We ran r²SCAN+U on Sr₂MnO₃F (P4/nmm, no. 129) (at 300 K) and found that its a-axis lattice thermal conductivity is 3.6 W/(m K), its b-axis lattice thermal conductivity is 3.6 W/(m K) and its phonon thermal conductivity parallel to c is 1.7 W/(m K). We ran r²SCAN+U on NiV(BO₃)₂ (P1̄, no. 2) (at 300 K) and found that its lattice heat conductivity is 14 W/(m K), its κ_lat without phonon-isotope scattering is 14 W/(m K), its lattice thermal conductivity including grain-boundary scattering (100 nm grains) is 9.7 W/(m K), its thermal diffusivity α (lattice only) is 4.7 mm²/s, its C_V per unit volume is 2.91 MJ/(m³ K) and its heat-capacity-weighted anharmonic linewidth-to-frequency ratio in percent is 1.1. When MgGaAlTeSe₃ (P1, no. 1) (at 300 K) is calculated with r²SCAN+rVV10, the lattice heat conductivity is 6.6 W/(m K), the κ_lat without phonon-isotope scattering is 6.8 W/(m K), the lattice thermal conductivity including grain-boundary scattering (100 nm grains) is 3.5 W/(m K), the thermal diffusivity α (lattice only) is 4.6 mm²/s, the C_V per unit volume is 1.43 MJ/(m³ K) and the heat-capacity-weighted anharmonic linewidth-to-frequency ratio in percent is 0.83. We ran r²SCAN+U on KCrV2O7 (P2/c) (at 600 K) and found that its a-axis lattice thermal conductivity is 0.86 W/(m K), its b-axis lattice thermal conductivity is 2.5 W/(m K) and its phonon thermal conductivity parallel to c is 3.2 W/(m K). We ran r²SCAN+rVV10 on MnCr₂Se₆ (C2/m, no. 12) (at 600 K) (remark: metallic, and in good metals electrons carry most of the heat; the lattice part leaves out scattering by electrons, so may be too high) and found that its lattice heat conductivity is 3.1 W/(m K), its κ_lat without phonon-isotope scattering is 3.2 W/(m K), its lattice thermal conductivity including grain-boundary scattering (100 nm grains) is 2.5 W/(m K), its thermal diffusivity α (lattice only) is 1.6 mm²/s, its C_V per unit volume is 1.99 MJ/(m³ K) and its heat-capacity-weighted anharmonic linewidth-to-frequency ratio in percent is 2.6. We ran r2SCAN on ordered Mg₀.₂₅Zn₀.₇₅O (Pmn2₁, no. 31) (at 600 K) and found that its a-axis lattice thermal conductivity is 11 W/(m K), its b-axis lattice thermal conductivity is 11 W/(m K) and its phonon thermal conductivity parallel to c is 13 W/(m K). When CaBe₂N₂ (I4/mcm, no. 140) (at 600 K) is calculated with r2SCAN, the lattice heat conductivity is 8.2 W/(m K), the κ_lat without phonon-isotope scattering is 8.2 W/(m K), the lattice thermal conductivity including grain-boundary scattering (100 nm grains) is 7.6 W/(m K), the thermal diffusivity α (lattice only) is 2.4 mm²/s, the C_V per unit volume is 3.36 MJ/(m³ K) and the heat-capacity-weighted anharmonic linewidth-to-frequency ratio in percent is 2.8. We ran r2SCAN on Sr2DyRuO6 (P21/c) (at 300 K) and found that its a-axis lattice thermal conductivity is 3.0 W/(m K), its b-axis lattice thermal conductivity is 3.1 W/(m K) and its phonon thermal conductivity parallel to c is 3.2 W/(m K). We ran r²SCAN+rVV10 on Cu₂MoS₄ (P4̄2m, no. 111) (at 600 K) and found that its a-axis lattice thermal conductivity is 4.7 W/(m K), its b-axis lattice thermal conductivity is 4.7 W/(m K) and its phonon thermal conductivity parallel to c is 0.83 W/(m K). When BaZr₂O₅ (C2/m, no. 12) (at 300 K) is calculated with r2SCAN, the a-axis lattice thermal conductivity is 1.3 W/(m K), the b-axis lattice thermal conductivity is 2.6 W/(m K) and the phonon thermal conductivity parallel to c is 1.7 W/(m K). When Ba₂MnTe₃ (Pnma, no. 62) (at 300 K) is calculated with r²SCAN+rVV10, the lattice heat conductivity is 1.4 W/(m K), the κ_lat without phonon-isotope scattering is 1.4 W/(m K), the lattice thermal conductivity including grain-boundary scattering (100 nm grains) is 1.1 W/(m K), the thermal diffusivity α (lattice only) is 1.2 mm²/s, the C_V per unit volume is 1.12 MJ/(m³ K) and the heat-capacity-weighted anharmonic linewidth-to-frequency ratio in percent is 1.4. When BeSnP₂ (I4̄2d, no. 122) (at 600 K) is calculated with r2SCAN, the lattice heat conductivity is 16 W/(m K), the κ_lat without phonon-isotope scattering is 17 W/(m K), the lattice thermal conductivity including grain-boundary scattering (100 nm grains) is 6.2 W/(m K), the thermal diffusivity α (lattice only) is 7.9 mm²/s, the C_V per unit volume is 1.97 MJ/(m³ K) and the heat-capacity-weighted anharmonic linewidth-to-frequency ratio in percent is 0.79. When BaV(PO4)2 (C2/m) (at 300 K) is calculated with r²SCAN+U, the a-axis lattice thermal conductivity is 2.3 W/(m K), the b-axis lattice thermal conductivity is 3.5 W/(m K) and the phonon thermal conductivity parallel to c is 1.7 W/(m K). We ran r2SCAN on Sr2BiInO6 (P21/c) (at 300 K) and found that its lattice heat conductivity is 3.5 W/(m K), its κ_lat without phonon-isotope scattering is 3.5 W/(m K), its lattice thermal conductivity including grain-boundary scattering (100 nm grains) is 2.5 W/(m K), its thermal diffusivity α (lattice only) is 1.4 mm²/s, its C_V per unit volume is 2.44 MJ/(m³ K) and its heat-capacity-weighted anharmonic linewidth-to-frequency ratio in percent is 3.3. When Sr2ZnO3 (Pnma) (at 600 K) is calculated with r2SCAN, the a-axis lattice thermal conductivity is 2.1 W/(m K), the b-axis lattice thermal conductivity is 2.7 W/(m K) and the phonon thermal conductivity parallel to c is 1.7 W/(m K). When MgTa₂O₆ (Pmn2₁, no. 31) (at 600 K) is calculated with r2SCAN, the a-axis lattice thermal conductivity is 3.6 W/(m K), the b-axis lattice thermal conductivity is 2.6 W/(m K) and the phonon thermal conductivity parallel to c is 2.5 W/(m K).